Computed values

| formula | space group | case | functional | remark | result | experimental value |
|---|---|---|---|---|---|---|
| skippenite (Bi2Se2Te) | R-3m | - | HSE06+D3 | - | a-axis lattice constant 4.222 Å; c 30.06 Å; mass per unit volume 7.555 g/cm^3; average nearest-neighbor distance 2.928 Å; distance from bismuth to the closest atom in its first coordination shell 2.854 Å; longest Bi–X distance (X = first-shell neighbor) 3.225 Å | a = 4.218, c = 29.24 Å (tetradymite type), density = 7.94 g/cm³ (tetradymite structure, from X-ray cell) |
| orthorhombic Pb3 S1 Se1 Sn1 Te2 | Pmm2, #25 | biaxial ε∥ = -0.8%, (001) plane | DFT-PBEsol | - | E_strained − E_unstrained 0.981 meV/atom; mean in-plane stress (negative in compression) -0.674 GPa | - |
| C7H6Cl4N2O2 | Cc | at 4 GPa | DFT (LDA) | doubtful | electron effective mass 1.59 m_0 | - |
| rhombohedral Ag1 Co2 Si4 | R-3m, #166 | - | DFT-PBEsol | - | ΔEf -0.37 eV/atom | - |